Simulation summary

compound & space group & case & theory & result & lab value \\
\hline
NaHoCl4 & P-1 & - & r2SCAN+rVV10 & density 3.79 g/cm³; energy above competing phases -7 meV/atom & - \\
TiV$_{2}$Ru$_{5}$Ge$_{2}$ & I4/mmm, #139 & - & DFT-r2SCAN & density 9.82 g/cm³; energy above competing phases 0 meV/atom; cohesive energy 5.87 eV/atom; states at Fermi level 0.27 per eV per atom & - \\
Ra$_{2}$LaTaO$_{6}$ & C2/m, #12 & - & DFT-r2SCAN & density 8.60 g/cm³; energy above competing phases -46 meV/atom; cohesive energy 6.51 eV/atom & - \\
CuZnS$_{2}$ & P3m1, #156 & - & DFT-r2SCAN & density 4.38 g/cm³; energy above competing phases 17 meV/atom; cohesive energy 3.44 eV/atom; states at Fermi level 0.31 per eV per atom & - \\
Cd$_{3}$O$_{2}$Cl$_{2}$ & P2$_{1}$/c, #14 & - & DFT-r2SCAN & density 5.64 g/cm³; energy above competing phases -5 meV/atom; cohesive energy 2.95 eV/atom & - \\
Li3AlTe3 & C2221 & - & r2SCAN+rVV10 & density 3.83 g/cm³; energy above competing phases 52 meV/atom; cohesive energy 3.23 eV/atom & - \\
PrCoAs2 & P21/m & - & DFT-r2SCAN & density 7.38 g/cm³; states at Fermi level 0.477 per eV per atom & - \\
K$_{2}$Sn$_{2}$O$_{3}$ & I2$_{1}$3, #199 & - & DFT-r2SCAN & density 4.13 g/cm³; energy above competing phases -54 meV/atom; cohesive energy 3.98 eV/atom & K2Sn2O3 (rhombohedral, R-3m): density 3.98 g/cm³ \\
Cr$_{2}$BrCl$_{4}$F & P1, #1 & - & r2SCAN+rVV10 & density 3.25 g/cm³; energy above competing phases 41 meV/atom; cohesive energy 3.61 eV/atom & - \\
CsSrH$_{3}$ & Pm-3m, #221 & - & DFT-r2SCAN & density 3.22 g/cm³; energy above competing phases 23 meV/atom; cohesive energy 2.38 eV/atom & - \\
VNiSb & F-43m, #216 & - & DFT-r2SCAN & density 7.61 g/cm³; energy above competing phases 36 meV/atom; cohesive energy 4.18 eV/atom; states at Fermi level 0.59 per eV per atom & - \\
ε-iron monosilicide & - & - & DFT-r2SCAN & density 6.35 g/cm³; cohesive energy 4.94 eV/atom; states at Fermi level 0.327 per eV per atom & density 6.1 g/cm³ \\
Y$_{2}$H$_{3}$Se & P4/nmm, #129 & - & r2SCAN+rVV10 & density 5.07 g/cm³; energy above competing phases 62 meV/atom; cohesive energy 4.26 eV/atom; states at Fermi level 0.21 per eV per atom & - \\
KPtSb & P6$_{3}$/mmc, #194 & - & DFT-PBE & density 6.28 g/cm³; energy above competing phases 16 meV/atom; cohesive energy 3.42 eV/atom; states at Fermi level 0.80 per eV per atom & - \\
Sr$_{3}$Ge$_{2}$O$_{7}$ & I4/mmm, #139 & - & DFT-r2SCAN & density 5.93 g/cm³; energy above competing phases 76 meV/atom; cohesive energy 5.33 eV/atom & - \\
RhPdIn$_{2}$ & Fm-3m, #225 & - & DFT-r2SCAN & density 10.76 g/cm³; energy above competing phases 31 meV/atom; cohesive energy 4.10 eV/atom; states at Fermi level 0.49 per eV per atom & - \\
double perovskite LiBa$_{2}$ReO$_{6}$ & - & - & r2SCAN+rVV10 & density 7.10 g/cm³; energy above competing phases -100 meV/atom; cohesive energy 5.77 eV/atom & - \\
aluminum phosphate (AlPO$_{4}$) & Cmcm, #63 & - & DFT-r2SCAN & density 3.50 g/cm³; energy above competing phases 55 meV/atom; cohesive energy 5.86 eV/atom & AlPO4 (phase not stated): density 2.56 g/cm³ (296 K) \\
C & Fd-3m & - & DFT-r2SCAN & density 3.54 g/cm³; energy above competing phases 113 meV/atom; cohesive energy 7.50 eV/atom & density 3.5 g/cm³ (diamond, CVD), cohesive energy 712.3 kJ/mol, or 7.382 eV per atom (diamond) \\
delafossite YbAgO$_{2}$ & - & - & DFT-r2SCAN & density 8.23 g/cm³; energy above competing phases -15 meV/atom; cohesive energy 4.88 eV/atom & - \\
NiPtGe & Pnma, #62 & - & DFT-r2SCAN & density 13.33 g/cm³; cohesive energy 5.08 eV/atom; states at Fermi level 0.17 per eV per atom & - \\
Rb2Te2S & Cc & - & r2SCAN+rVV10 & density 4.17 g/cm³; energy above competing phases 26 meV/atom; cohesive energy 2.84 eV/atom & - \\
La$_{3}$C$_{2}$N$_{2}$ & C2/m, #12 & - & r2SCAN+rVV10 & density 6.25 g/cm³; cohesive energy 6.40 eV/atom; states at Fermi level 0.27 per eV per atom & - \\
BaSc$_{2}$Ti$_{3}$Ru$_{4}$ & P4/nmm, #129 & non-spin-polarized & DFT-r2SCAN & density 5.89 g/cm³; cohesive energy 5.52 eV/atom; states at Fermi level 0.639 per eV per atom & - \\